Simulation summary

MS1 run on Ga2TeSe (space group P3m1), P3m1 order with 33% unlike pairs (remark: doubtful: it includes the strain energy of another functional's geometry) finished: energy relative to the P6̄m2 ordering with 33% unlike pairs = 1.258 meV per atom
SG4 run on ZrNbGaC (space group P6̄m2), 0% unlike-species pairs, P6̄m2 ordering (remark: doubtful: it includes the strain energy of another functional's geometry) finished: energy relative to the P6̄m2 ordering with 33% unlike pairs = 23.96 meV per atom